First-principles data

Formula & Symmetry & Case & Method & Remark & Result \\
\hline
Rh$_{3}$V$_{2}$ & Immm & (010) facet, t$_{film}$ = 5.4 Å & GGA-PBEsol & doubtful: the cells may differ in a second way, such as a distortion that only some of them made, so their differences needn't come from the stated change & shortest distance between two atoms 2.500 Å \\
IrTaO$_{4}$ & C2/m & neutral Ta-site vacancy (VTa), supercell size: 48 atoms & GGA-PBEsol & doubtful: the moment doesn't fit the electron count, so bands are partly filled on this k-mesh & net spin moment of the cell 1.828 μB; largest spin moment on one atom 0.807 μB \\
SnGeS$_{2}$Se$_{2}$ & P3m1 & - & HSE06+D3(BJ) & - & calculated widest gap near the Fermi level 0.752 eV; calculated gap between filled and empty levels 0.752 eV \\
InGaBAs3 & Imm2 & C substituting for As (next to 2 B), 1 in 15 & GGA-PBEsol & - & calculated gap between filled and empty levels 0.000 eV \\
SnInY$_{4}$C$_{2}$ & P$\bar{6}$m2 & - & PET-OMAD-S (machine-learned potential) & - & shear modulus (Hill average) 37.75 GPa; Young's modulus (Hill average) 96.10 GPa; elastic constant C11 124.8 GPa; elastic constant C12 57.92 GPa; elastic constant C13 33.15 GPa; elastic constant C33 137.0 GPa \\
Sr5Sn2 & C2/c & (001) surface, 4.2 Å film & GGA-PBEsol & - & surface energy 0.50 J/m² \\
ordered CdSe$_{0.75}$Te$_{0.25}$ & Pc & Sb substitutional on Se (SbSe) (site 1 of 3), site fraction 1/12 & HSE & - & calculated widest gap near the Fermi level 0.684 eV; calculated gap between filled and empty levels 0.000 eV; largest spin moment on one atom 0.270 μB \\
MoSSe & - & Cl substitutional on S (ClS) in a sheet, site fraction 1/12 & GGA-PBEsol & doubtful & work function 4.28 eV \\
Al$_{2}$AgSc$_{2}$ & P4/mbm & - & HSEsol & - & density of states within about 0.4 eV of the Fermi level 0.530 states/eV per atom \\
Ni$_{4}$TiHf$_{2}$Ge$_{4}$ & Immm & neutral Ti-on-Ni antisite defect (TiNi), supercell size: 33 atoms, reference: pure elements & r²SCAN & - & formation energy 1.63 eV \\
Al$_{3}$Ga$_{4}$InN$_{8}$ & P3m1 & neutral In-on-Ga antisite defect (InGa) (site 1 of 4), supercell size: 48 atoms, reference: pure elements & PET-MAD-S 1.6 (machine-learned potential) & - & formation energy 1.48 eV \\
Ga$_{13}$N$_{2}$ & R$\bar{3}$m & - & TASK & - & calculated band gap 0.00 eV \\
6H-FeBaO$_{3}$ & P6$_{3}$/mmc & neutral Ba-site vacancy (VBa) (site 2 of 2), supercell size: 30 atoms, reference: pure elements & r²SCAN & doubtful & formation energy 8.03 eV \\
gallium antimonide & - & Mn substitutional on Ga (MnGa), site fraction 1/16 & r²SCAN & - & lattice constant a 6.133 Å; mean distance from the doped site to its 4 nearest neighbours 2.665 Å; change in volume per atom 0.147 % \\
Pd$_{5}$LaCaP$_{2}$ & P4/mmm & Zr substitutional on La (ZrLa), site fraction 1/4 & r²SCAN & - & substitution energy 1.91 eV \\
ZrMnZn4 & F-43m & neutral Mn-on-Zn antisite, 24-atom cell, from the pure elements & PET-OMat-S (machine-learned potential) & - & formation energy 0.20 eV \\
Y2Cr2C3 & C2/m & N substituting for C (3-fold site), 1 in 12 & GGA-PBEsol & - & substitution energy -1.70 eV \\
Na$_{5}$HCl$_{4}$ & I4/mmm & - & GGA-PBEsol & - & volume 20.9 Å³ per atom \\
Al$_{2}$CoPt$_{5}$Pd & Fmm2 & - & GGA-PBEsol & - & density of states within about 0.4 eV of the Fermi level 0.749 states/eV per atom; spin polarisation near the Fermi level -38.41 %; largest spin moment on one atom 1.521 μB; energy of mixing from Pd6CoAl2 and Pt6CoAl2 in the Fmmm structure 1.223 meV/atom \\
Cr3Si-type triniobium aluminide & - & Sc substitutional on Nb (ScNb), site fraction 1/24 & r²SCAN & - & lattice constant a 5.200 Å; mean distance from the doped site to its 14 nearest neighbours 3.069 Å; change in volume per atom 0.989 % \\
Sc2HfPd3Ge3 & Amm2 & (110) surface, 7.3 Å film & optPBE-vdW & - & calculated band gap 0.00 eV \\
Pt$_{2}$Nb$_{3}$Ti$_{4}$ & P$\bar{3}$m1 & (0001) facet, t$_{film}$ = 8.4 Å & r²SCAN & - & work function 3.33 eV \\
NpSe & Fm-3m & - & DFT-LDA & doubtful: it includes the strain energy of another functional's geometry & formation energy -0.67 eV per atom \\
CuAgLaGe$_{2}$ & I$\bar{4}$m2 & neutral native La interstitial (La$_{i}$), supercell size: 25 atoms & r²SCAN & - & density of states within about 0.4 eV of the Fermi level 0.299 states/eV per atom \\